Calculated properties

double perovskite lanthanum magnesium titanate, point defect F_O, 4e (0.33, 0.22, 0.04) by r²SCAN with HSE06 band edges (remark: further charges may be stable) → no. of unpaired electrons for defect charge +1 0.00, no. of unpaired electrons for defect charge 0 1
CsPrS₂ (space group R3̄m), point defect v_S by r²SCAN+rVV10 with HSE06 band edges (remark: further charges may be stable) → PL band width W(300 K) for hole capture by the +1 state 0.45 eV
monoclinic zirconia, (N_O + Ti_Zr) complex by PBE0 (remark: the host may rearrange around N_O(+3)) → association energy (N_O⁺³ + Ti_Zr⁰ -> (N_O-Ti_Zr)⁺³, positive if bound) 1.30 eV
Cd₇ZnTe₈ (space group F4̄3m), point defect In_Cd, Wyck. 4a, frac. coords. 0 0 0 by hybrid DFT (HSE06) → (0/+1) defect level above the top of the valence band 1.59 eV, (0/+1) defect level below the bottom of the conduction band 0.01 eV
Sr2VN3 (space group C2/c), N vacancy, site 8f at 0.22 0.34 0.37, in the growth that favours it most by r²SCAN with HSE06 band edges (remark: further charges may be stable) → formation energy with the Fermi level at midgap -0.04 eV
Sr₂(NO₃)(OH)₃ (space group P6̄2m), point defect S_O, Wyckoff position 3f (0.81, 0, 0), chemical potentials set by the host's decomposition products by r²SCAN with HSE06 band edges (remark: further charges may be stable) → formation energy with the Fermi level at midgap 8.61 eV
C10H8CoN2S2 (space group C2/c), (11-1) surface, ending in H (out of CoH) over C, N, H (out of CH), C, half a plane of C, H, C (out of CH), C, C4H4S2, CN, H, Co (out of CoH) and CoH, from the bulk band edges by hybrid DFT (HSE06) → EA 3.42 eV
YAB (YAl3(BO3)4) (space group R32), (11-23) surface, ending in O over half a plane of O, Y (out of YO), half a plane of B, half a plane of O, half a plane of O, AlBO (out of Al2BO), O (out of 3 O) and O and, on the other side, ending in 2 O (out of 3 O) over B, Al (out of Al2BO), half a plane of O, half a plane of O, Al, half a plane of B, O (out of YO), half a plane of O and 3 O by DFT (r2SCAN) → mean surface excess energy per unit area 1.22 J m⁻², E − E_VBM of occupied surface states 0.95 eV, unoccupied surface-state depth (E_c − E_ss) 0.62 eV, half the trace of the mean surface stress tensor (tensile positive) 1.5 N/m
Eu₃As₂S₈ (space group R3̄c), (011̄2) face, outermost layer 2 S, subsurface Eu by r²SCAN+rVV10 → on-site magnetic moment μ of the outermost Eu atoms 6.76 μ_B
cadmium germanium nitride (space group Pna2₁), point defect Hᵢ, at the allowed chemical potentials that minimize its formation energy by r²SCAN with HSE06 band edges → formation energy with the Fermi level at midgap 0.33 eV
tungsten digermanide (space group I4/mmm), dilute point defect B_Ge by DFT (r2SCAN) → solution energy at the solubility limit 1.91 eV, solute misfit volume -5.6 Å³ per solute atom
kagome-staircase nickel orthovanadate, neutral point defect Va_V, in the vanadium-rich limit by r²SCAN+U → energy of formation 11.68 eV
ScMn₂BC (space group Cmcm), (112) face, outermost layer Mn, subsurface B by DFT (r2SCAN) → E_surf 1.99 J m⁻²
BaSrCu₂O₄ (space group Amm2), (100) face, outermost layer BaCuO₂, subsurface SrCuO₂, from the bulk band edges by DFT (r2SCAN) → EA 2.43 eV
CoGeTe3 (space group R-3) by hybrid DFT (HSE06) → calculated band gap of the monolayer 0.99 eV
Al₅C₃N (space group P6₃mc), (101̄0) face, outermost layer Al₃CN, subsurface Al₄C₄ by DFT (r2SCAN) → E − E_VBM of occupied surface states 0.11 eV, isotropic surface stress f (tensile positive) 0.4 N/m